First-principles data

cubic boron nitride, B_N defect, charge +4, atom: B with 3 N at 1.57 to 1.58 Å and 4 B at 1.87 to 2.06 Å, part of the defect by HSE06 ΔSCF on r²SCAN geometries (remark: such values missed their lab check, which had only other elements) → core-level B 1s binding-energy shift (relative to the perfect crystal) 4.11 eV